DFT results

Compound, Symmetry, System, Theory, Remark, Result
ZrIrZnIn, No. 216, +2% axial strain in the [110] direction, optB88-vdW, -, volume 17.9 Å³/atom
MgZn2WO6, No. 146, -, DFT-HSE06, -, calculated smallest direct gap 4.582 eV; hole mass (harmonic mean over directions) 1.674 m_e
ZnCu4S4Te, No. 82, -, mBEEF, -, density of states within about 0.2 eV of the Fermi level 0.668 states/eV per atom
PtGe3S4Se2Te2, No. 1, -, r2SCAN+D3(BJ), -, shear modulus (Hill average) 23.81 GPa; Young's modulus (Hill average) 59.20 GPa; Poisson's ratio (Hill average) 0.243
Cs2RbAsF6, No. 225, +1.6% axial strain in the [110] direction, DFT-HSE06, -, "calculated smallest direct gap 5.829 eV; energy relative to the unstrained cell 0.388 meV/atom; uniaxial stress, positive in tension 0.359 GPa"
RuCuBi2O6, No. 146, -, DFT (LDA), not the ground state, net magnetic moment 0.06 μB/atom
Ca4GaSn, No. 123, -, DFT-PBEsol, -, density of states within about 0.2 eV of the Fermi level 1.028 states/eV per atom; shear modulus (Hill average) 13.23 GPa; Young's modulus (Hill average) 34.60 GPa; elastic constant C11 44.46 GPa; elastic constant C12 27.86 GPa; elastic constant C13 17.56 GPa
Sc2SbBi, No. 194, +1.5% equibiaxial strain in (0001), DFT-HSE06, -, volume 26.8 Å³/atom
Li2InGaS4, I-4, -, DFT-PBEsol, -, static dielectric constant 8.0
MgCd3S2Te2, Cm, -, DFT-PBEsol, -, bulk modulus 48 GPa
Ba2IrZnO6, No. 225, -, vdW-DF-cx, not the ground state, net magnetic moment 0.26 μB/atom
IrPdCuAl, No. 216, -, DFT-HSE06, -, density of states within about 0.2 eV of the Fermi level 0.271 states/eV per atom; mean Fermi velocity 7.392 10⁵ m/s